orthorhombic ordered W0.5Mo0.5C (100) (Imm2), slab thickness = 5.8 Å
functional: HSE06
work function: 4.50 eV